When the reaction Si2H6(g) → Si2H5* + H* (dissociative adsorption) at two neighbouring top atoms (bare Si and bare Si) on Si(111) with H termination away from the reaction site (surface supercell of 1.15 nm²) is calculated with transition-state theory on HSE06-D3(BJ)//r²SCAN+rVV10 (remark: r2SCAN+rVV10 missed its lab check on barriers; the saddle may be that of another motion), the lg(r/s⁻¹) per free surface site, gas → TS, 1 Torr, 400 °C is 4.2, the lg(r/s⁻¹) per free surface site, gas → TS, 1 Torr, 600 °C is 3.7, the lg(r/s⁻¹) per free surface site, gas → TS, 1 Torr, 800 °C is 3.5, the lg(r/s⁻¹) per free surface site, gas → TS, 1 Torr, 1000 °C is 3.3, the log10 k_ads→TS (k in s⁻¹) at 400 °C is 11.5 and the log10 k_ads→TS (k in s⁻¹) at 600 °C is 11.6.